Calculated properties

formula  space group  case  method  remark  result
InGaZnO4 in the amorphous phase  -  O atom (bonded to 2 In and 1 Ga; 3.48 Å from the defect) at an O vacancy holding one H (charge +1; as H on metal; the missing O was bonded to 3 In and 1 Zn; nearest metals Zn at 1.9 Å, In at 2.0 Å, In at 2.4 Å, In at 2.4 Å and Ga at 3.5 Å)  LAK on r2SCAN geometries  such values missed their lab check; a learned potential made the glass  NQCC C_Q for ¹⁷O 5.70 MHz
amorphous Al2O3 with 7.2 OH groups/nm²  -  C atom (bonded to 3 H and N; one of 2 alike) of intact adsorbed SiMe3(NMe2), coverage 0.90 per nm²  r2SCAN ΔSCF on r2SCAN+rVV10 geometries  not checked against measurements; one small patch, and a learned potential made the glass; the surface is metastable, as it has a lower form  shift in carbon 1s binding energy from its value for C bonded to 3 H and one N in N,N-dimethyltrimethylsilylamine vapour 0.04 eV; C 1s core-level shift in the initial-state approximation, referenced to C bonded to 3 H and N in gaseous Me3SiNMe2 1.06 eV; final-state (relaxation) part of the C 1s binding-energy shift vs C bound to 3 H and one N in gaseous (dimethylamino)trimethylsilane -1.02 eV
amorphous oxide with a metal composition of In:Ga:Zn = 1:3:6  -  In atom (neighbours O at 2.04, 2.06, 2.07 and 2.10 Å; H at 2.30 Å; nearest metal Zn at 3.21 Å; 2.3 Å from the defect) at interstitial H (charge 0; as H on metal; nearest metals Zn at 1.7 Å, In at 2.3 Å, Zn at 2.5 Å, Ga at 2.6 Å and Ga at 3.2 Å)  HSE06 on r2SCAN geometries  a learned potential made the glass; the structure isn't a minimum in HSE06; this form is never the stable one in HSE06  s contribution to the local spin moment in the PAW sphere -0.008 electrons; n_p↑ − n_p↓ within the atomic PAW sphere -0.008 electrons; d contribution to the atomic spin moment inside the PAW sphere 0.003 electrons
GaN  P6_3mc, #186  c-type threading dislocation, Burgers vector [0001], line along [0001], core structure: double 6 ring, with bonds between like atoms, dipole array with cores 19 Å apart  r2SCAN  not checked against measurements  E_c at r_0 = b 2.705 eV/Å; E_core + E_el per unit length of dislocation 3.616 eV/Å; prelogarithmic energy factor 1.311 eV/Å; excess volume per unit length, ΔV/L -0.9 Å³/Å
MoP  P-6m2, #187  isolated [2-1-10] wire in vacuum, 1.58 nm in diameter,, 44 atoms per repeat, as Mo22P22  r2SCAN  magnetic here, unlike the bulk, perhaps spuriously  mean bond-length relaxation (d_relaxed − d_ideal)/d_ideal from the ideal cut -0.7 %; largest center-to-center distance between atoms across the nanowire 15.5 angstrom
a free-standing (010) film of 6 cation layers cut from polar orthorhombic (Pca21) ZrO2  -  polar axis c, in-plane lattice relaxed, with areas as cut, bare  LDA on r2SCAN+rVV10 geometries  not checked against measurements  surface formation energy (mean of both faces) 1.9 J/m^2; relative energy with the bulk monoclinic (P21/c) phase set to zero 577.1 meV per cation; E(parent bulk) − E(monoclinic P21/c bulk) 40.1 meV per cation; absolute value of the vacuum-level discontinuity across the film 0.00 eV
NiSi(111) slab with one Ge atom substituted at the Si site 2.5 Å below its Ni/Si-terminated surface  -  axes b < a < c  RPBE on rescaled rev-vdW-DF2 geometries  the same calculation in rev-vdW-DF2 missed its lab check on pure metals  formation energy of substitutional Ge on the Si site (referenced to the elemental solids) 0.53 eV; solute segregation energy (zero at the corresponding site 4.9 Å deep, negative where this site is more stable) 0.04 eV
gas-phase adduct of W(CO)5 with SiH2Cl2 preceding oxidative addition to form W(SiH2Cl)Cl(CO)5  -  singlet  ωB97X-D3(BJ)  -  S − S(separated reactants) at 298 K and 1 bar -166.8 J/(mol K); W–H distance for the extra bond between the two reactants 1.78 angstrom; MBO of the extra W–H bond between the two reactants 0.47; net Hirshfeld charge on the first reactant moiety 0.14 e